Relaxed structures from a DFT study of B on C's site at the Si core of the 90° Shockley partial in SiC (F-43m)

They can include metastable forms and reference structures, such as a clean host or a free molecule. Learned potentials proposed many of the starting structures, and made any amorphous part.

The defect in the dipole's cell (BC287Si288, charge +2, net moment 1 μB), relaxed in r2SCAN:
576
Lattice="15.0888 -15.1411 0.0158 16.9147 15.1411 -0.0209 0 0 12.3218" pbc="T T T"
C 8.442 -7.893 0.012
C 13.823 -7.883 0.007
C 19.143 -7.877 0.007
Si 15.607 -7.255 0.007
Si 20.908 -7.249 0.008
C 15.64 -5.364 0.01
C 20.926 -5.379 0.011
Si 22.699 -4.778 0.026
Si 6.598 -4.72 0.003
Si 12.078 -4.716 0.01
Si 17.428 -4.736 0.008
C 22.751 -2.896 0.026
C 27.848 -2.912 0.004
C 12.164 -2.813 0.021
C 17.529 -2.846 0.007
Si 14.012 -2.199 0.016
C 14.248 -0.311 0.028
Si 16.072 0.324 0.005
C 16.266 2.21 0.006
C 27.275 2.157 0.001
C 11.07 2.355 0.001
Si 18.075 2.84 -0.001
Si 12.827 2.91 0.007
C 18.149 4.73 0.002
C 23.548 4.675 0.025
C 12.866 4.772 0.011
Si 19.948 5.347 0.004
Si 25.352 5.32 0
Si 9.346 5.413 -0.008
Si 14.632 5.384 0.006
C 19.963 7.246 0
C 9.341 7.258 0
C 14.636 7.259 0.007
Si 11.107 7.867 0.022
Si 16.401 7.888 -0.001
Si 21.753 7.872 0.003
C 11.082 9.725 0.049
C 16.363 9.775 -0.008
C 21.728 9.778 -0.011
Si 12.829 10.363 0.005
Si 18.126 10.403 -0.014
Si 10.887 0.516 0.137
Si 23.544 2.75 0.063
Si 24.522 -2.318 0.17
C 25.059 -0.497 0.604
Si 8.754 0.564 1.099
C 26.594 -0.49 1.311
C 8.466 2.376 1.442
C 13.065 -12.936 1.539
Si 14.824 -12.296 1.542
C 14.746 -10.408 1.544
C 20.05 -10.386 1.538
Si 11.132 -9.809 1.548
Si 16.51 -9.772 1.544
C 11.128 -7.89 1.546
C 16.494 -7.887 1.546
C 21.78 -7.881 1.547
Si 12.927 -7.256 1.548
Si 18.263 -7.253 1.547
C 18.29 -5.372 1.547
C 7.54 -5.323 1.541
Si 9.352 -4.676 1.514
C 20.144 -2.869 1.544
C 3.812 -2.836 1.538
C 9.37 -2.735 1.476
Si 5.589 -2.202 1.541
Si 16.686 -2.207 1.546
C 22.166 -0.382 1.49
C 5.339 -0.3 1.549
C 16.916 -0.32 1.534
Si 3.486 0.334 1.538
Si 18.751 0.309 1.503
Si 30.184 0.313 1.501
C 3.29 2.22 1.525
C 18.952 2.196 1.532
Si 26.272 2.723 1.548
Si 20.791 2.798 1.534
Si 5.014 2.886 1.511
Si 15.42 2.852 1.548
Si 10.208 2.993 1.516
C 15.489 4.737 1.546
C 20.842 4.701 1.542
C 26.246 4.66 1.535
C 10.226 4.826 1.542
Si 6.706 5.408 1.519
Si 11.997 5.404 1.548
Si 17.273 5.365 1.542
C 22.662 7.237 1.545
C 17.286 7.255 1.54
Si 13.752 7.884 1.548
Si 19.066 7.879 1.537
C 13.716 9.757 1.548
C 19.034 9.776 1.529
Si 15.465 10.398 1.533
Si 20.81 10.403 1.527
C 15.377 12.283 1.518
Si 17.115 12.927 1.513
C 16.91 14.82 1.503
Si 7.541 -7.254 1.553
Si 23.548 -7.28 1.555
C 12.958 -5.351 1.552
C 23.542 -5.437 1.562
Si 20.064 -4.751 1.55
Si 25.292 -4.828 1.627
Si 14.765 -4.732 1.551
C 14.863 -2.836 1.557
Si 21.92 -2.27 1.556
Si 26.967 -2.325 1.552
Si 11.286 -2.16 1.551
C 11.654 -0.284 1.631
Si 13.455 0.339 1.585
C 13.629 2.225 1.554
Si 22.652 5.315 1.564
C 11.992 7.259 1.56
C 25.263 -2.988 1.716
C 24.385 2.104 1.655
Si 23.918 0.232 1.868
B 8.483 -0.238 2.89
Si 8.43 -2.196 3.042
C 29.29 -0.335 3.002
Si 21.335 0.267 3.02
Si 27.406 0.266 2.957
Si 7.628 2.948 3.017
C 15.734 -12.929 3.079
Si 17.48 -12.287 3.079
C 12.055 -10.424 3.084
C 17.406 -10.407 3.082
Si 13.837 -9.783 3.083
Si 19.158 -9.765 3.08
C 8.439 -7.896 3.092
C 13.823 -7.887 3.085
C 19.137 -7.894 3.084
Si 15.607 -7.257 3.085
Si 20.897 -7.268 3.086
Si 10.232 -7.241 3.083
C 15.641 -5.367 3.088
C 20.902 -5.415 3.089
C 10.246 -5.308 3.074
Si 22.668 -4.839 3.095
Si 6.615 -4.707 3.083
Si 12.069 -4.709 3.092
Si 17.428 -4.737 3.087
C 22.673 -3.016 3.091
C 27.852 -2.897 3.099
C 6.57 -2.789 3.073
C 12.14 -2.802 3.105
C 17.526 -2.85 3.086
Si 2.871 -2.213 3.074
Si 14.005 -2.196 3.099
Si 19.319 -2.224 3.081
C 2.653 -0.317 3.064
C 14.261 -0.308 3.12
C 19.536 -0.337 3.06
Si 0.839 0.321 3.058
Si 16.088 0.324 3.091
Si 6.127 0.432 3.061
Si 10.81 0.454 3.119
C 16.273 2.21 3.084
C 21.654 2.153 3.097
C 27.25 2.162 3.06
C 5.91 2.278 3.054
C 10.998 2.298 3.076
Si 18.081 2.837 3.076
Si 29.039 2.817 3.054
Si 12.797 2.884 3.086
C 18.152 4.729 3.08
C 23.544 4.673 3.126
C 7.598 4.796 3.059
C 12.846 4.754 3.091
Si 19.951 5.346 3.082
Si 25.352 5.317 3.083
Si 9.353 5.425 3.081
Si 14.624 5.374 3.086
C 19.966 7.248 3.077
C 9.341 7.268 3.088
C 14.63 7.252 3.087
Si 11.112 7.863 3.106
Si 16.398 7.884 3.08
Si 21.758 7.875 3.081
C 11.092 9.71 3.131
C 16.361 9.771 3.074
C 21.738 9.787 3.068
Si 12.83 10.367 3.094
Si 18.124 10.4 3.068
C 18.032 12.292 3.055
Si 14.47 12.919 3.05
Si 23.533 2.751 3.184
Si 24.354 -2.343 3.268
C 23.84 -0.512 3.732
C 22.299 -0.501 4.406
C 26.737 -0.378 4.542
C 13.05 -12.939 4.614
Si 14.818 -12.301 4.616
C 14.742 -10.411 4.623
C 20.052 -10.384 4.619
Si 11.151 -9.786 4.626
Si 16.508 -9.775 4.621
C 11.138 -7.876 4.622
C 16.491 -7.89 4.625
C 21.782 -7.876 4.626
Si 7.539 -7.255 4.634
Si 12.932 -7.251 4.625
Si 18.26 -7.257 4.623
Si 23.549 -7.268 4.643
C 12.963 -5.351 4.625
C 18.285 -5.379 4.627
C 23.544 -5.42 4.648
C 7.538 -5.326 4.627
Si 20.058 -4.764 4.627
Si 9.349 -4.684 4.626
Si 14.769 -4.732 4.628
C 20.13 -2.892 4.624
C 3.814 -2.837 4.614
C 14.87 -2.84 4.63
C 9.361 -2.747 4.625
Si 21.903 -2.326 4.613
Si 26.961 -2.268 4.629
Si 5.587 -2.195 4.604
Si 11.254 -2.162 4.648
Si 16.688 -2.207 4.626
C 5.32 -0.29 4.586
C 16.918 -0.32 4.626
Si 3.489 0.336 4.589
Si 18.731 0.313 4.606
Si 30.161 0.31 4.56
Si 8.417 0.567 4.584
C 3.294 2.222 4.598
C 13.624 2.232 4.628
C 18.94 2.201 4.619
C 8.467 2.369 4.619
Si 20.772 2.813 4.622
Si 26.343 2.803 4.633
Si 5.019 2.889 4.601
Si 15.422 2.852 4.623
Si 10.227 2.972 4.634
C 15.49 4.738 4.625
C 20.835 4.712 4.626
C 26.282 4.706 4.618
C 10.224 4.81 4.625
Si 22.645 5.327 4.647
Si 6.708 5.411 4.6
Si 11.998 5.399 4.636
Si 17.275 5.364 4.621
C 22.659 7.244 4.627
C 11.991 7.255 4.643
C 17.288 7.255 4.62
Si 13.754 7.88 4.629
Si 19.068 7.878 4.617
C 13.719 9.75 4.627
C 19.036 9.776 4.609
Si 15.465 10.4 4.613
Si 20.812 10.403 4.607
C 15.376 12.289 4.596
Si 17.115 12.929 4.592
C 16.905 14.822 4.567
Si 25.302 -4.816 4.686
C 25.278 -2.968 4.74
C 11.504 -0.254 4.693
Si 13.42 0.354 4.65
C 24.56 2.14 4.739
Si 24.989 0.26 4.951
Si 21.507 0.258 6.049
Si 8.323 -2.17 6.122
C 2.674 -0.312 6.14
C 7.833 -0.29 6.087
C 19.622 -0.34 6.106
C 29.37 -0.338 6.116
Si 0.835 0.323 6.133
Si 27.572 0.264 6.075
C 21.686 2.154 6.138
C 5.896 2.256 6.142
Si 29.05 2.829 6.147
Si 7.592 2.981 6.148
C 7.583 4.817 6.146
Si 18.129 10.406 6.149
C 18.04 12.3 6.136
Si 14.475 12.91 6.137
C 15.73 -12.928 6.154
Si 17.475 -12.286 6.151
C 12.059 -10.416 6.166
C 17.407 -10.402 6.158
Si 13.839 -9.779 6.165
Si 19.157 -9.749 6.153
C 8.442 -7.893 6.175
C 13.823 -7.883 6.166
C 19.143 -7.877 6.162
Si 10.238 -7.25 6.164
Si 15.607 -7.255 6.166
Si 20.908 -7.247 6.165
C 15.64 -5.364 6.169
C 20.926 -5.378 6.17
C 10.263 -5.333 6.154
Si 22.699 -4.778 6.186
Si 6.599 -4.718 6.165
Si 12.079 -4.717 6.164
Si 17.428 -4.735 6.167
C 22.75 -2.896 6.187
C 27.849 -2.911 6.166
C 6.53 -2.815 6.158
C 12.167 -2.814 6.162
C 17.529 -2.846 6.166
Si 2.884 -2.208 6.155
Si 14.015 -2.199 6.167
Si 19.33 -2.221 6.156
C 14.257 -0.31 6.171
Si 16.077 0.326 6.157
Si 6.067 0.37 6.154
C 16.268 2.212 6.164
C 27.275 2.157 6.161
C 11.081 2.371 6.174
Si 18.077 2.841 6.158
Si 23.544 2.75 6.225
Si 12.837 2.918 6.175
C 18.15 4.731 6.163
C 23.548 4.675 6.187
C 12.871 4.778 6.175
Si 19.949 5.348 6.165
Si 25.352 5.32 6.162
Si 9.35 5.42 6.164
Si 14.636 5.388 6.169
C 19.965 7.248 6.161
C 9.342 7.262 6.166
C 14.638 7.263 6.169
Si 11.108 7.87 6.186
Si 16.403 7.891 6.161
Si 21.754 7.874 6.163
C 11.083 9.727 6.211
C 16.366 9.778 6.154
C 21.73 9.781 6.151
Si 12.83 10.364 6.166
Si 24.522 -2.318 6.331
Si 10.911 0.533 6.317
C 25.058 -0.496 6.765
Si 8.809 0.544 7.403
C 26.595 -0.49 7.472
C 9.401 -2.735 7.631
C 13.065 -12.935 7.697
Si 14.824 -12.295 7.698
C 14.746 -10.407 7.702
C 20.039 -10.367 7.691
Si 11.133 -9.809 7.709
Si 16.51 -9.771 7.701
C 11.13 -7.89 7.707
C 16.493 -7.886 7.704
C 21.776 -7.869 7.707
Si 12.928 -7.255 7.708
Si 18.263 -7.252 7.704
Si 23.546 -7.276 7.718
Si 7.544 -7.247 7.716
C 18.29 -5.371 7.707
C 23.541 -5.434 7.724
C 7.548 -5.309 7.703
C 12.958 -5.349 7.71
Si 9.363 -4.678 7.676
Si 14.766 -4.73 7.71
Si 20.064 -4.749 7.709
C 20.143 -2.867 7.704
C 3.828 -2.823 7.704
C 14.863 -2.834 7.713
Si 21.92 -2.269 7.716
Si 26.967 -2.324 7.713
Si 5.606 -2.171 7.711
Si 11.322 -2.159 7.698
Si 16.686 -2.206 7.704
C 22.166 -0.381 7.651
C 5.333 -0.273 7.726
C 16.917 -0.319 7.692
Si 3.47 0.346 7.692
Si 13.485 0.339 7.733
Si 18.752 0.31 7.662
Si 30.186 0.313 7.657
C 3.274 2.227 7.681
C 13.644 2.226 7.713
C 18.954 2.197 7.692
C 8.459 2.348 7.655
Si 26.273 2.723 7.709
Si 20.793 2.801 7.695
Si 4.987 2.912 7.66
Si 15.428 2.855 7.709
Si 10.213 2.979 7.704
C 15.494 4.74 7.708
C 20.844 4.705 7.703
C 26.247 4.661 7.696
C 10.224 4.816 7.711
Si 22.653 5.319 7.726
Si 6.696 5.425 7.68
Si 11.997 5.4 7.714
Si 17.277 5.368 7.704
C 22.666 7.244 7.706
C 11.991 7.256 7.722
C 17.29 7.259 7.702
Si 13.752 7.883 7.71
Si 19.071 7.885 7.699
C 13.717 9.757 7.709
C 19.041 9.783 7.692
Si 15.466 10.399 7.695
Si 20.819 10.416 7.689
C 15.378 12.284 7.678
Si 17.116 12.929 7.673
C 16.914 14.822 7.654
Si 25.292 -4.827 7.789
C 11.717 -0.293 7.768
C 24.385 2.105 7.816
C 25.263 -2.987 7.877
Si 23.917 0.232 8.029
C 9.042 -0.267 9.096
Si 27.407 0.266 9.117
C 15.726 -12.927 9.238
Si 17.467 -12.281 9.239
C 12.056 -10.424 9.245
C 17.401 -10.402 9.242
Si 13.838 -9.783 9.244
Si 19.15 -9.755 9.24
C 13.824 -7.886 9.246
C 19.134 -7.888 9.245
Si 15.608 -7.256 9.246
Si 20.893 -7.261 9.246
Si 10.235 -7.241 9.245
C 15.64 -5.365 9.249
C 20.9 -5.409 9.25
C 10.253 -5.308 9.236
Si 6.649 -4.663 9.247
Si 17.428 -4.737 9.248
C 17.524 -2.848 9.247
C 6.643 -2.684 9.238
Si 2.869 -2.208 9.235
Si 19.318 -2.223 9.242
Si 8.575 -2.126 9.199
C 2.636 -0.311 9.22
C 19.533 -0.336 9.222
C 29.292 -0.334 9.16
Si 0.826 0.324 9.214
Si 21.334 0.268 9.181
C 16.279 2.212 9.245
C 27.252 2.163 9.22
C 5.842 2.341 9.216
C 11.014 2.252 9.235
Si 18.085 2.84 9.238
Si 29.04 2.818 9.214
Si 12.798 2.869 9.248
Si 7.589 2.976 9.185
C 18.157 4.733 9.241
C 7.581 4.816 9.215
Si 25.353 5.318 9.244
Si 9.346 5.421 9.244
Si 14.623 5.37 9.248
Si 19.956 5.352 9.243
C 14.63 7.249 9.248
C 9.338 7.266 9.249
C 19.976 7.259 9.238
Si 16.398 7.884 9.241
Si 21.77 7.892 9.242
C 16.362 9.771 9.235
C 21.761 9.82 9.23
Si 18.125 10.402 9.229
C 18.031 12.294 9.216
Si 14.469 12.919 9.21
C 8.442 -7.892 9.253
Si 22.667 -4.836 9.256
Si 12.075 -4.707 9.252
C 22.672 -3.014 9.252
C 27.852 -2.898 9.26
C 12.151 -2.802 9.266
Si 14.014 -2.193 9.26
C 14.274 -0.306 9.282
Si 16.093 0.325 9.253
Si 10.863 0.373 9.28
Si 5.948 0.507 9.289
C 21.654 2.154 9.258
Si 23.533 2.753 9.345
C 12.847 4.744 9.252
C 23.546 4.676 9.287
Si 11.11 7.861 9.267
C 11.091 9.709 9.292
Si 12.829 10.366 9.255
Si 24.354 -2.342 9.429
C 23.84 -0.511 9.894
Si 8.164 0.544 10.475
C 22.299 -0.501 10.567
C 26.738 -0.378 10.703
Si 30.159 0.31 10.722
C 8.439 2.338 10.722
C 16.901 14.823 10.729
C 13.049 -12.939 10.776
Si 14.816 -12.3 10.78
C 14.741 -10.41 10.785
C 20.038 -10.366 10.787
Si 11.152 -9.786 10.787
Si 16.507 -9.774 10.785
C 11.14 -7.876 10.784
C 16.49 -7.889 10.788
C 21.777 -7.866 10.786
Si 18.259 -7.256 10.787
Si 23.546 -7.267 10.803
Si 7.542 -7.249 10.793
Si 12.933 -7.25 10.787
C 18.285 -5.378 10.79
C 23.543 -5.418 10.809
C 7.547 -5.313 10.787
C 12.963 -5.348 10.79
Si 20.057 -4.763 10.789
Si 25.301 -4.816 10.846
Si 9.359 -4.678 10.787
Si 14.769 -4.73 10.791
C 20.129 -2.892 10.786
C 3.814 -2.835 10.771
C 14.868 -2.838 10.796
C 9.391 -2.737 10.788
Si 21.902 -2.326 10.775
Si 26.961 -2.268 10.79
Si 5.584 -2.177 10.768
Si 11.281 -2.159 10.822
Si 16.687 -2.206 10.79
C 5.211 -0.292 10.78
C 16.915 -0.319 10.793
Si 3.423 0.344 10.767
Si 13.426 0.347 10.82
Si 18.73 0.314 10.77
C 3.267 2.229 10.765
C 13.631 2.226 10.791
C 18.941 2.202 10.782
Si 20.772 2.815 10.783
Si 26.344 2.803 10.794
Si 4.984 2.914 10.778
Si 10.206 2.929 10.77
Si 15.423 2.851 10.784
C 15.491 4.737 10.786
C 20.837 4.715 10.787
C 26.283 4.706 10.778
C 10.216 4.783 10.778
Si 22.646 5.331 10.808
Si 6.697 5.424 10.76
Si 11.989 5.385 10.793
Si 17.275 5.365 10.782
C 11.987 7.245 10.803
C 22.663 7.25 10.787
C 17.289 7.255 10.78
Si 13.75 7.875 10.789
Si 19.07 7.88 10.778
C 13.717 9.747 10.788
C 19.038 9.777 10.769
Si 15.463 10.398 10.773
Si 20.815 10.409 10.768
C 15.373 12.287 10.756
Si 17.112 12.929 10.752
C 25.278 -2.967 10.901
C 11.553 -0.265 10.87
C 24.561 2.14 10.9
Si 24.99 0.26 11.112
C 7.799 -0.287 12.084
Si 21.507 0.258 12.211
Si 27.572 0.264 12.237
C 15.726 -12.929 12.322
Si 17.471 -12.285 12.326
C 12.059 -10.417 12.328
C 17.405 -10.402 12.326
Si 13.839 -9.779 12.328
Si 19.156 -9.749 12.328
Si 10.237 -7.249 12.325
C 10.262 -5.332 12.317
C 6.524 -2.82 12.312
Si 2.875 -2.212 12.316
Si 8.313 -2.152 12.263
Si 19.33 -2.221 12.319
C 2.647 -0.315 12.32
C 19.622 -0.34 12.268
C 29.37 -0.338 12.279
Si 0.821 0.322 12.305
Si 6.047 0.357 12.297
C 5.887 2.249 12.29
C 21.686 2.154 12.299
Si 29.05 2.828 12.31
Si 7.584 2.976 12.265
C 7.578 4.815 12.289
C 18.034 12.296 12.295
Si 14.474 12.909 12.298
